## Na5Ag2Cl7 (space group I4/mmm)
r²SCAN+rVV10 results
computed volume deformation potential aV of the bandgap: 0.17 eV
bandgap shift per unit pressure: -4.8 meV per GPa
computed volume deformation potential of the minimum direct band gap: -2.37 eV

## KTiVO5 (space group Pmn21)
r²SCAN+rVV10 results
bulk modulus K: 41 GPa

## LaIr3B2 (space group P6/mmm), no spin
r2SCAN results
formation energy per atom: -0.71 eV/atom

## CsRb2P (space group P63mc)
r²SCAN+rVV10 results
atomic volume: 41.0 Å3/atom